Calculated properties

formula	symmetry	case	theory	remark	result
zinc-blende gallium(III) arsenide	F-43m	electrons	PBEsol on HSE06 bands	-	maximum phonon energy 35 meV
HoAs	Fm-3m	-	r²SCAN + SOC	The undoped crystal's own electrons and holes change the coefficient by 10 μV/K or more up to 10²⁰ per cm³ at 300 K, up to 10²¹ at 600 K and up to 10²¹ at 900 K, and the second set's often at heavier doping and lower temperature too. Those values, of which some even have their sign reversed, hang on the overlap, and on giving electrons and holes the same relaxation time. r2SCAN can close a real gap. In the DFT code and without spin-orbit coupling, HSE06 gives these bands no gap	intrinsic thermopower at 300 K with a scattering rate proportional to the density of states -6 μV K⁻¹; intrinsic thermopower at 600 K with a scattering rate proportional to the density of states -11 μV K⁻¹; intrinsic thermopower at 900 K with a scattering rate proportional to the density of states -14 μV K⁻¹
Cs1 Se4 Y1	P4/nbm	at 600 K	r²SCAN+rVV10	-	a-axis κ_ph within one 100 nm crystallite 0.88 W m⁻¹ K⁻¹; lattice thermal conductivity along the b axis within a single 100 nm grain 0.88 W m⁻¹ K⁻¹; grain-interior phonon thermal conductivity parallel to c at 100 nm grain size 0.40 W m⁻¹ K⁻¹
NiSO4·H2O	C2/c	-	r²SCAN+U and HSE06	-	frequency of the most intense IR-active phonon 3237 cm⁻¹; band strength A of the most intense IR absorption 2813 km/mol; infrared intensity sum 8265 km/mol; highest LO frequency of the IR-active modes 3329 cm⁻¹